rev-vdW-DF2 predicts that the loss of one N(CH3)2 ligand from Al(N(CH3)2)2(acac)* to form Al(N(CH3)2)(acac)* and N(CH3)2* on the Al/Co termination of CoAl(110) (acac: acetylacetonate) (remark: this method missed its lab check; the program warned about an electronic state) has a forward barrier E_a,fwd, referenced to the adsorbed reactant of 0.95 eV and an apparent activation energy relative to the gas-phase reactant of -1.64 eV. r²SCAN+rVV10//rev-vdW-DF2 gives the reaction Ru(CH2CHCHCH)(PhEt)* → Ru(PhEt)* + CH2CHCHCH* on Ru(10-15) (PhEt: ethylbenzene) (remark: the same calculation in rev-vdW-DF2 missed its lab check) a forward barrier E_a,fwd, referenced to the adsorbed reactant of 0.50 eV. RPBE//rev-vdW-DF2 gives the reaction CCHCHCHCCH2CH2CHO* → CCHCHCHCCH2CH2CO* + H* on Rh(111) a forward barrier E_a,fwd, referenced to the adsorbed reactant of 0.13 eV. r²SCAN+rVV10//rev-vdW-DF2 predicts that the reaction H2O* → OH* + H* on Cu(111) (remark: the same calculation in rev-vdW-DF2 missed its lab check) has a forward barrier E_a,fwd, referenced to the adsorbed reactant of 1.18 eV and an apparent activation energy relative to the gas-phase reactant of 0.73 eV. r²SCAN+rVV10//rev-vdW-DF2 predicts that SiCl* → Cl* + Si* on Mo(110) (remark: the same calculation in rev-vdW-DF2 missed its lab check; the saddle is mainly another motion than the bond's breaking) has a forward barrier E_a,fwd, referenced to the adsorbed reactant of 0.41 eV. rev-vdW-DF2 predicts that the reaction CH2CCH* → CH2C* + CH* on Al/Sc-terminated Al3Sc(111) (remark: this method missed its lab check) has a forward barrier E_a,fwd, referenced to the adsorbed reactant of 0.97 eV. rev-vdW-DF2 gives the reaction cyclo[CH(SiCl)CHCHCHCH]* → (Cp)* + SiCl* on Si-terminated Mo3Si(110) (remark: this method missed its lab check; the barrier may be far too high, as the path may not begin at the reactant's lowest pose) a forward barrier E_a,fwd, referenced to the adsorbed reactant of 0.73 eV. r²SCAN+rVV10//rev-vdW-DF2 predicts that the reaction CHCH2CCCHCHC* → CHCHCCCHCHC* + H* on Ir(211) (remark: the same calculation in rev-vdW-DF2 missed its lab check) has a forward barrier E_a,fwd, referenced to the adsorbed reactant of 0.85 eV. rev-vdW-DF2 predicts that the reaction SiH2Cl2* → SiH2Cl* + Cl* on Si-terminated C54-TiSi2(111) precovered with 10.3 Cl per nm² (1.36 nm² cell) (remark: this method missed its lab check on clean surfaces' barriers; the surface itself rearranges; the layer rearranges into a lower form than its reference; an adsorbed state may be short-lived; the layer has a lower arrangement that the search missed; counts from the reactant's rearranged layer; may include a further rebuilding of the surface; only an estimate, as no saddle converged) has a forward barrier E_a,fwd, referenced to the adsorbed reactant of 3.02 eV and an E_a of the reverse step, with the products adsorbed apart as the reference of 2.86 eV. r²SCAN+rVV10//rev-vdW-DF2 gives breakdown of Al(C2H5)3 already adsorbed on Al/Rh-terminated RhAl(110) into Al(C2H5)2* and C2H5* (remark: the same calculation in rev-vdW-DF2 missed its lab check) a forward barrier E_a,fwd, referenced to the adsorbed reactant of 0.14 eV and an apparent activation energy relative to the gas-phase reactant of -1.84 eV. RPBE//rev-vdW-DF2 predicts that the elementary step CH2CCC* → CH2C* + C2* on the Ni/Si termination of NiSi(111) in the presence of 13.0 preadsorbed Si atoms/nm² (simulation cell of 1.16 nm² in the surface plane) (remark: the surface itself rearranges) has a forward barrier E_a,fwd, referenced to the adsorbed reactant of 1.45 eV and an E_a of the reverse step, with the products adsorbed apart as the reference of 1.13 eV. optB88-vdW//rev-vdW-DF2 gives the elementary step Ta(CH3O)2(NH3)* → Ta(CH3OH)(CH3O)(NH2)* on the N termination of ε-TaN(10-11) (remark: the same calculation in rev-vdW-DF2 missed its lab check) a forward barrier E_a,fwd, referenced to the adsorbed reactant of 1.26 eV.